Simulation summary

[r²SCAN] Nb₃MgO₈ [Cm]: density = 4.48 g/cm³, energy above competing phases = 56 meV/atom, cohesive energy = 6.53 eV/atom
[r²SCAN] Li2CdTiO4 [I-4m2]: density = 4.57 g/cm³, energy above competing phases = 138 meV/atom, cohesive energy = 4.86 eV/atom
[r²SCAN] Rh₆TmSi₄ [P6̄m2] (remark: 4f moments left out): net magnetic moment = 0.00 μB/atom
[r²SCAN] Mo₂Na₃N₅(121) surface [I4₁] (remark: may be polar): surface energy = 0.94 J/m2